{"compound": "reaction Rh(hfac)(CO)2(g) + 3/8 Al(CH3)3(g) → Rh(s) + 3/8 Al(hfac)(CH3)2(g) + 1/2 Hhfac(g) + 3/8 CH2CF2(g) + 9/4 CO(g)", "system": "Hhfac: hexafluoroacetylacetone (enol), hfac: hexafluoroacetylacetonate", "method": "ωB97M(2) with measured sublimation enthalpies", "remark": "the same calculation in ωB97M-V missed its lab check", "298 K reaction enthalpy [eV]": 0.44}